DFT results

* NiIr₇ [Fm-3m]: r²SCAN (remark: not an altermagnet) spin polarisation of a current along its best direction 0.00 %, largest altermagnetic splitting 0.00 eV, mean altermagnetic splitting 0.000 eV
* Mn₂Co₂C [P4/mmm]: r²SCAN (remark: not an altermagnet) spin polarisation of a current along its best direction 0.00 %, largest altermagnetic splitting 0.00 eV, mean altermagnetic splitting 0.000 eV
* Mn₂O(PO₄) [P2₁/c]: r2SCAN+U spin polarisation of a current along its best direction 0.00 %, largest altermagnetic splitting 0.00 eV, mean altermagnetic splitting 0.000 eV, lead of the best altermagnetic order over the best other -4.7 meV per magnetic atom
* BiCrO₄ [I4₁md]: r2SCAN+U spin polarisation of a current along its best direction 0.00 %, largest altermagnetic splitting 0.00 eV, mean altermagnetic splitting 0.000 eV, lead of the best altermagnetic order over the best other -5.3 meV per magnetic atom
* Ce₂Cl₄F [Ama2]: r2SCAN+U (remark: not an altermagnet, but too close in energy to one to be ranked) spin polarisation of a current along its best direction 0.00 %, largest altermagnetic splitting 0.00 eV, mean altermagnetic splitting 0.000 eV
* NbCoAs [Pnma]: r²SCAN spin polarisation of a current along its best direction 0.00 %, largest altermagnetic splitting 0.00 eV, mean altermagnetic splitting 0.000 eV, lead of the best altermagnetic order over the best other -25.9 meV per magnetic atom
* LuMnF₆ [I4/mmm]: r2SCAN+U (remark: not an altermagnet) spin polarisation of a current along its best direction 0.00 %, largest altermagnetic splitting 0.00 eV, mean altermagnetic splitting 0.000 eV
* Gd₂NiO₄ [I4/mmm]: r2SCAN+U (remark: not an altermagnet) spin polarisation of a current along its best direction 0.00 %, largest altermagnetic splitting 0.00 eV, mean altermagnetic splitting 0.000 eV
* Y₂Mn₂Ni [Cmce]: r²SCAN (remark: not an altermagnet) spin polarisation of a current along its best direction 0.00 %, largest altermagnetic splitting 0.00 eV, mean altermagnetic splitting 0.000 eV
* SrCoN [I4/mmm]: r²SCAN (remark: not an altermagnet) spin polarisation of a current along its best direction 0.00 %, largest altermagnetic splitting 0.00 eV, mean altermagnetic splitting 0.000 eV
* La2Cu2O5 [P42/m]: r2SCAN+U (remark: not an altermagnet) spin polarisation of a current along its best direction 0.00 %, largest altermagnetic splitting 0.00 eV, mean altermagnetic splitting 0.000 eV
* FeF₃ [P4₂/mnm]: r2SCAN+U spin polarisation of a current along its best direction 0.00 %, largest altermagnetic splitting 0.00 eV, mean altermagnetic splitting 0.000 eV, lead of the best altermagnetic order over the best other -4.2 meV per magnetic atom
* HoFeC₂ [Cc]: r²SCAN spin polarisation of a current along its best direction 15 %, largest altermagnetic splitting 0.84 eV, mean altermagnetic splitting 0.181 eV, lead of the best altermagnetic order over the best other 4.6 meV per magnetic atom
* NiAs₂O₆ [P4₂/mnm]: r2SCAN+U (remark: not an altermagnet) spin polarisation of a current along its best direction 0.00 %, largest altermagnetic splitting 0.00 eV, mean altermagnetic splitting 0.000 eV
* Cu₃ZnBeO₅ [Cm]: r2SCAN+U (remark: not an altermagnet) spin polarisation of a current along its best direction 0.00 %, largest altermagnetic splitting 0.00 eV, mean altermagnetic splitting 0.000 eV
* Fe₂Al₃Si [Fd-3m]: r²SCAN (remark: not an altermagnet) spin polarisation of a current along its best direction 0.00 %, largest altermagnetic splitting 0.00 eV, mean altermagnetic splitting 0.000 eV
* YCo [Pnma]: r²SCAN (remark: not an altermagnet, but too close in energy to one to be ranked) spin polarisation of a current along its best direction 0.00 %, largest altermagnetic splitting 0.00 eV, mean altermagnetic splitting 0.000 eV
* CrZrO4 [I41md]: r²SCAN (remark: not an altermagnet) spin polarisation of a current along its best direction 0.00 %, largest altermagnetic splitting 0.00 eV, mean altermagnetic splitting 0.000 eV
* TaMoO₄ [P-42₁m]: r2SCAN+U (remark: not an altermagnet) spin polarisation of a current along its best direction 0.00 %, largest altermagnetic splitting 0.00 eV, mean altermagnetic splitting 0.000 eV
* Gd2ZrO5 [Cmcm]: r²SCAN (remark: not an altermagnet) spin polarisation of a current along its best direction 0.00 %, largest altermagnetic splitting 0.00 eV, mean altermagnetic splitting 0.000 eV
* Cu₂P₂O₇ [Fdd2]: r²SCAN spin polarisation of a current along its best direction 0.00 %, largest altermagnetic splitting 0.00 eV, mean altermagnetic splitting 0.000 eV, lead of the best altermagnetic order over the best other -2.7 meV per magnetic atom
* MoNBr2 [Ama2]: r2SCAN+U+rVV10 (remark: not an altermagnet, but too close in energy to one to be ranked) spin polarisation of a current along its best direction 0.00 %, largest altermagnetic splitting 0.00 eV, mean altermagnetic splitting 0.000 eV
* Sr₆BiFe(BO₃)₆ [R-3]: r2SCAN+U (remark: not an altermagnet) spin polarisation of a current along its best direction 0.00 %, largest altermagnetic splitting 0.00 eV, mean altermagnetic splitting 0.000 eV
* CeClF [P42/mmc]: r2SCAN+U spin polarisation of a current along its best direction 17 %, largest altermagnetic splitting 0.48 eV, mean altermagnetic splitting 0.175 eV, lead of the best altermagnetic order over the best other 1.2 meV per magnetic atom